| Compound | Case | Functional | Remark | Shortest edge of the pseudocubic cell [Å] | Middle edge of the pseudocubic cell [Å] | Longest edge of the pseudocubic cell [Å] |
|---|---|---|---|---|---|---|
| monoclinic (P21/c) HfO2 with Zr on 50% of the cation sites, with the dopants filling adjacent cation planes in turn, normal to the polar phase's a axis | stress-free, Hf16Zr16O64 cell | r2SCAN+rVV10 | - | 5.108 | 5.208 | 5.274 |
| Ti-doped m-HfO₂ (P21/c), 6.25 cat% Ti | in-plane lattice fixed to the polar phase's (111) plane at +1% biaxial strain, most stable orientation of this phase, one Hf₃₀Ti₂O₆₄ special quasirandom structure | DFT-PBEsol | not checked against measurements; the monoclinic phase is strongly distorted | 5.043 | 5.154 | 5.405 |
| tetragonal polymorph of ZrO₂ (P42/nmc) with cerium replacing 6.25% of the host cations | in-plane lattice fixed to the polar phase's (001) plane at +2% biaxial strain, most stable orientation of this phase, one Zr₃₀Ce₂O₆₄ special quasirandom structure | DFT (LDA) | not checked against measurements; the tetragonal cell is distorted, and is tetragonal only on average | 5.107 | 5.144 | 5.334 |
| Ga-doped, O-deficient tetragonal Hf₀.₅Zr₀.₅O₂ (P42/nmc) with Ga on 6.25% of cation sites and compensating vacancies on 1.56% of O sites | in-plane lattice fixed to the polar phase's (111) plane at -2% biaxial strain, most stable orientation of this phase, one Hf₁₅Zr₁₅Ga₂O₆₃ special quasirandom structure | r2SCAN+rVV10 | not checked against measurements; the tetragonal cell is distorted, and is tetragonal only on average | 5.063 | 5.079 | 5.176 |
| orthorhombic Hf₀.₅Zr₀.₅O₂ (Pbcn, nonpolar) doped with 6.25 cation% Gd and 3.12 anion% F | 0 GPa, Hf₁₅Zr₁₅Gd₂O₆₂F₂ quasirandom supercell, single configuration | r2SCAN+rVV10 | not checked against measurements | 5.012 | 5.205 | 5.666 |
| tetragonal (P42/nmc) Hf0.5Zr0.5O2 with Be on 3.12% of the cation sites and compensating vacancies on 1.56% of the O sites | stress-free, one quasi-random Zr16Hf15BeO63 cell | DFT-HSE06 | not checked against measurements; the tetragonal cell is distorted, and is tetragonal only on average | 5.071 | 5.073 | 5.200 |
| tetragonal (P42/nmc) Hf0.5Zr0.5O2 with Si on 6.25% of the cation sites | clamped to the polar phase's (001) plane at +1% biaxial strain, in its own lowest orientation, one quasi-random Hf15Zr15Si2O64 cell | r2SCAN+rVV10 | not checked against measurements; the tetragonal cell is distorted, and is tetragonal only on average | 5.016 | 5.073 | 5.347 |
| antipolar orthorhombic (Pbca) HfO₂ with Sc on 6.25% of cation sites, compensating vacancies on 1.56% and uncompensated vacancies on 1.56% of O sites | 0 GPa, Hf₃₀Sc₂O₆₂ quasirandom supercell, single configuration | r2SCAN+rVV10 | not checked against measurements | 4.992 | 5.047 | 5.212 |